Calculated properties

* ScZr6In (P4/mmm): r²SCAN R at λ = 450 nm 52 %, R at λ = 550 nm 58 %, R at λ = 633 nm 62 %, R at λ = 650 nm 63 %